| formula | system | theory | remark | shortest bond length Si-Co [Å] | longest bond length Si-Co [Å] | shortest bond length Si-Si [Å] | longest bond length Si-Si [Å] | bond length Si-Cl (to the adsorbate) [Å] |
|---|---|---|---|---|---|---|---|---|
| uncovered (111) face of CoSi2 with a terminal silicon–cobalt–silicon trilayer | surface Si atom (bonded to 3 Co and 2 Si, and to Cl of the adsorbate; level with the adsorbate-free surface's top heavy atom; one of 2 alike) beside intact adsorbed InCl3, at a coverage of 0.91/nm² | r²SCAN+rVV10 | at best metastable, as a reacted form is lower | 2.26 | 2.29 | 2.55 | 2.56 | 2.22 |